{"formula": "Ag2Sc2S3Se", "sg": "C2", "case": "-2% biaxial strain in the (001) plane", "xc": "r²SCAN", "lattice parameter along the a axis [Å]": 12.81, "cell length b [Å]": 5.744, "c-axis lattice parameter [Å]": 5.982, "theoretical density [g/cm3]": 4.036, "mean nearest-neighbor separation [Å]": 2.480, "d_min(Se–first shell) [Å]": 2.561}
{"formula": "ordered In₀.₇₅Ga₀.₂₅P₀.₂₅As₀.₇₅", "sg": "Amm2", "xc": "r²SCAN", "lattice parameter along the a axis [Å]": 4.196, "cell length b [Å]": 8.427, "c-axis lattice parameter [Å]": 11.92, "theoretical density [g/cm3]": 5.279, "mean nearest-neighbor separation [Å]": 2.541}
{"formula": "ordered Mg₀.₅Hg₀.₅Te", "sg": "C2/m", "xc": "PBEsol", "remark": "doubtful", "lattice parameter along the a axis [Å]": 7.861, "c-axis lattice parameter [Å]": 7.036}
{"formula": "MgCu₂SbS₄", "sg": "I-42m", "xc": "r²SCAN", "lattice parameter along the a axis [Å]": 5.577, "c-axis lattice parameter [Å]": 10.96, "theoretical density [g/cm3]": 3.912, "mean nearest-neighbor separation [Å]": 2.356}
{"formula": "ordered Cu₂Sn₀.₅Si₀.₅S₃", "sg": "Cm", "case": "-2.4% biaxial strain in the (001) plane", "xc": "HSE06", "lattice parameter along the a axis [Å]": 6.378, "cell length b [Å]": 11.01, "c-axis lattice parameter [Å]": 6.321, "theoretical density [g/cm3]": 4.439, "mean nearest-neighbor separation [Å]": 2.224, "d_min(Sn–first shell) [Å]": 2.343}
{"formula": "Y2HfTi3Ir4", "sg": "C222", "case": "+1.6% uniaxial strain along [100]", "xc": "r²SCAN", "lattice parameter along the a axis [Å]": 6.153, "cell length b [Å]": 10.71, "c-axis lattice parameter [Å]": 6.046, "theoretical density [g/cm3]": 10.57, "mean nearest-neighbor separation [Å]": 2.683, "d_min(Hf–first shell) [Å]": 2.618}
{"formula": "titanium molybdenum rhenium sulfide (TiMoReS₆)", "sg": "Cm", "case": "at 4.5 GPa", "xc": "r²SCAN+D3(BJ)", "lattice parameter along the a axis [Å]": 14.72, "cell length b [Å]": 3.151, "c-axis lattice parameter [Å]": 6.810, "theoretical density [g/cm3]": 5.801, "mean nearest-neighbor separation [Å]": 2.370, "d_min(Ti–first shell) [Å]": 2.366}
{"formula": "YScAl2N4", "sg": "P2/m", "case": "+3.6% biaxial strain in the (001) plane", "xc": "r²SCAN", "lattice parameter along the a axis [Å]": 5.545, "cell length b [Å]": 3.235, "c-axis lattice parameter [Å]": 5.357, "theoretical density [g/cm3]": 4.493, "mean nearest-neighbor separation [Å]": 2.181, "d_min(N–first shell) [Å]": 2.114}
{"formula": "ZnGeN₂ (zinc germanium dinitride)", "sg": "R-3m", "case": "+1% biaxial strain in the (10-10) plane", "xc": "r²SCAN", "lattice parameter along the a axis [Å]": 2.953, "c-axis lattice parameter [Å]": 15.24, "theoretical density [g/cm3]": 7.131, "mean nearest-neighbor separation [Å]": 2.069, "d_min(Ge–first shell) [Å]": 2.024, "longest Ge bond length in the first coordination shell [Å]": 2.044}
{"formula": "InGa₆As₅Sb₂", "sg": "Imm2", "case": "at 4.5 GPa", "xc": "r²SCAN", "lattice parameter along the a axis [Å]": 4.058, "cell length b [Å]": 4.067, "c-axis lattice parameter [Å]": 40.21, "theoretical density [g/cm3]": 5.761, "mean nearest-neighbor separation [Å]": 2.469, "d_min(Ga–first shell) [Å]": 2.428}
{"formula": "magnesium selenide (MgSe₂)", "sg": "C2/m", "xc": "r²SCAN", "lattice parameter along the a axis [Å]": 7.227, "cell length b [Å]": 4.179, "c-axis lattice parameter [Å]": 5.487, "theoretical density [g/cm3]": 4.066, "mean nearest-neighbor separation [Å]": 2.495, "⟨d_NN⟩ for Se [Å]": 2.379}
{"formula": "titanium tantalum oxide (TiTaO₄)", "sg": "I4₁md", "xc": "r²SCAN", "lattice parameter along the a axis [Å]": 6.664, "c-axis lattice parameter [Å]": 6.123, "theoretical density [g/cm3]": 7.153, "mean nearest-neighbor separation [Å]": 1.970}